* Ti$_4$Co$_7$Ge$_3$Si$_3$ (No. 160), neutral Ti vacancy defect (12-fold site), cell size N$_{atoms}$ = 34: LDA density of states within about 0.4 eV of the Fermi level 0.616 states/eV per atom
* TaMo$_2$CrN$_2$ (No. 99), neutral Cr vacancy defect, cell size N$_{atoms}$ = 24: GGA-PBEsol density of states within about 0.4 eV of the Fermi level 0.575 states/eV per atom, spin polarisation near the Fermi level 8.76 %, net spin moment of the cell 4.278 μB, largest spin moment on one atom 1.718 μB